First-principles data

Compound; Space group; Case; Theory; Remark; Result
tetragonal YAg₃Ge; P4mm, tetragonal; -; GAM; -; V/N 22.1 Å3/atom
cubic TaMnCoAl; F-43m, cubic; P = 3 GPa; hybrid DFT (HSE06); -; calculated lowest direct bandgap 1.557 eV
cubic TiCo₄Pt; F-43m, cubic; -; EAM (force field); -; wavenumber of the lowest-lying optical phonon at the Brillouin zone centre (negative if imaginary) 39.09 cm-1
Rh2CuGa; Fm-3m; -; LDA+SOC; without LO-TO splitting; highest optical phonon frequency at Γ 243 cm-1
ZrZnCu4; F-43m; -; PET-OMat-S (machine-learned potential); -; wavenumber of the lowest-lying optical phonon at the Brillouin zone centre (negative if imaginary) 93.48 cm-1
monoclinic HfSnSi₂CGe₃; Cm, monoclinic; -; hybrid DFT (HSE06); without LO-TO splitting; highest optical phonon frequency at Γ 718 cm-1
trigonal BaLaZnIn₃; P3m1, trigonal; -; HSE12; -; bulk modulus K 38 GPa
Sr2GeI6; R-3m; -; r2SCAN+D3(BJ); -; electron effective mass m* 0.40 mₑ
monoclinic InB₃Sb₄; Cm, monoclinic; -; DFT (r2SCAN); -; wavenumber of the lowest-lying optical phonon at the Brillouin zone centre (negative if imaginary) 26.55 cm-1
tetragonal Tl₂ZnGeS₄; I-42m, tetragonal; same cell size and shape as Tl₂CdGeS₄; DFT (PBEsol); without LO-TO splitting; highest optical phonon frequency at Γ 371 cm-1
tetragonal K₄TlF₅; I4, tetragonal; -; WC; -; V/N 19.2 Å3/atom
InAlO3; Pm-3m; -; DFT (PBEsol); -; V/N 9.9 Å3/atom